Calculated properties

[PBEsol] HfMoSn2Se8 (No. 12) (remark: not the ground state; doubtful: it includes the strain energy of another functional's geometry): ΔH_f = -0.51 eV/atom
[SevenNet-0 (machine-learned potential)] Li3AlGa2O6 (No. 12): Hill shear modulus = 66.44 GPa, VRH Young's modulus = 169.3 GPa, largest normal-mode wavenumber at the simulation cell's Brillouin-zone center = 563.5 cm⁻¹, excess enthalpy over a mechanical mixture of R-3m LiAlO2 and R-3m LiGaO2 = 3.889 meV/atom, Hill-averaged Poisson ratio = 0.274, aggregate compressional wave velocity V_P = 6.962 km s⁻¹
[r2SCAN] IrB3 (11-20) surface (No. 194), 5.8 Å slab: work function Φ = 5.54 eV
[r2SCAN] ScInGaAlO6 (No. 146): aggregate compressional wave velocity V_P = 6.874 km s⁻¹, v_t (polycrystal) = 3.964 km s⁻¹, Debye temperature from elastic constants = 601.8 K
[PBEsol+DMFT] Mn2Co3Ga (No. 164), neutral Mn antisite on the Co site (next to 3 Ga and 5 Mn), 36-atom simulation cell: largest paramagnetic-state d-shell local moment at long times = 3.241 μB, largest instantaneous d-shell magnetic moment = 3.461 μB
[PBEsol+U] zinc metasilicate (No. 72), Cu substitutional on Zn, site fraction 1/8: theoretical E_LUMO − E_HOMO = 2.317 eV
[HSE06] Ni3CoPt2 (No. 6) (remark: doubtful: it includes the strain energy of another functional's geometry): excess enthalpy over a mechanical mixture of P2/m NiPt and P2/m NiCo = -83.27 meV/atom
[PBEsol] Sr2Au4InSn3 (C222), Ga substituting for Au (site 2 of 3), 1 in 12: energy of substitution = 0.21 eV